Computed values

When the reaction RuO(tmm)* → Ru(tmm)* + O* on Ru(10-15) (tmm: trimethylenemethane) is calculated with RPBE//rev-vdW-DF2 (remark: this method puts whole depositions too far uphill), the reaction energy with each species adsorbed separately is -0.18 eV.
When the reaction Mo(MeCp)(CO)2(NO) → Mo(MeCp)(CO)2* + NO* (Mo(MeCp)(CO)2(NO) = dicarbonyl(methylcyclopentadienyl)(nitrosyl)molybdenum) on pristine Mo(110) (supercell area of 1.12 nm²) is calculated with optB88-vdW//r²SCAN+rVV10 (remark: not checked against measurements), the reaction energy before product desorption, relative to the separated reactants, with the surface annealed is -4.68 eV.
We ran r²SCAN+rVV10//rev-vdW-DF2 on the elementary step MoONCl3* → MoOCl3* + N* over Mo/N-terminated β-Mo2N(001) (remark: this method puts whole depositions too far uphill) and found that its reaction energy with each species adsorbed separately is -1.40 eV.
We ran r²SCAN+rVV10 on the etch step CCl4(g) → CCl (on 3 W) + 3 Cl (each on 3 W) (CCl4 breaking its C-Cl bond) on pristine W(110) surface (cell area 1.13 nm²) (remark: not checked against measurements) and found that its reaction energy from the separated reactants to the product is -9.36 eV.
When IrO(CH2CHCHCH2)* → IrO* + CH2CHCHCH2* on Ir(211) is calculated with RPBE//rev-vdW-DF2 (remark: this method puts whole depositions too far uphill), the reaction energy with each species adsorbed separately is -1.03 eV.
When the reaction Ru(tmm)(CO)3 → Ru(tmm)(CO)2* + CO (Ru(tmm)(CO)3 = tricarbonyl(trimethylenemethane)ruthenium) at a full inhibitor layer of methanesulfonic acid (bound by MeSO3H + OH* → CH3SO3* + H2O; 3.4 per nm²) on a-SiO2 with a surface OH coverage of 4.1 per nm² (supercell area of 1.45 nm²) is calculated with ωB97M-V//r²SCAN+rVV10 (remark: not checked against measurements; one patch of a glass that a learned potential made; the slab has a lower form), the reaction energy before product desorption, relative to the separated reactants is 1.06 eV and the reaction energy between isolated reactants and isolated products is 1.35 eV.